Computed values

Within r2SCAN+rVV10, a shorted capacitor of polar (Pca21) Hf0.5Zr0.5O2 (001) on Ti-ended TiN(111) and under Ir(111) (8 cation planes thick, ordered alloy, rock-salt TiN and fcc Ir strained to fit the film, abrupt single-domain model, polarization counted from cubic fluorite, polarized away from the top interface, at the interface that the polarization points away from) (remark: not checked against measurements; the top electrode is strained by up to 6.9%; the film became distorted at an interface) is found to have a number of contacts per unit area between film Hf and electrode Ir atoms of 11.4 per nm², a smallest interatomic separation between film-side Hf and electrode-side Ir of 3.40 Å and an avg. contact length, film Hf to electrode Ir of 3.50 Å.